Calculated properties

ScInN2 (space group P-6m2, No. 187) was studied in hybrid DFT (HSE06), where its energy relative to the P-3m1 order with 50% unlike pairs equals 23.85 meV/atom.